Calculated properties

CrB-type BMn, -0.8% biaxial strain in the (010) plane | DFT-PBEsol | density of states within about 0.2 eV of the Fermi level 0.651 states/eV per atom | mean Fermi velocity 2.619 10⁵ m/s | spin polarisation near the Fermi level 20.23 % | largest spin moment on one atom 1.555 μB | energy relative to the unstrained cell 1.874 meV/atom | mean in-plane stress, positive in tension -4.451 GPa
indium aluminum selenide (InAlSe$_{2}$) in C2/c | SevenNet-l3i5 (machine-learned potential) (remark: doubtful: it relaxed to a cell whose proportions differ from the given one's by over 8%) | bulk modulus 14 GPa
AuCl$_{6}$Cs$_{2}$H in I4/mmm | HSE12 | calculated band gap 3.26 eV
iron nickel boride (Fe$_{2}$NiB$_{3}$) in R32, on the lattice of Fe2RuB3 | DFT (r2SCAN) | bulk modulus 175 GPa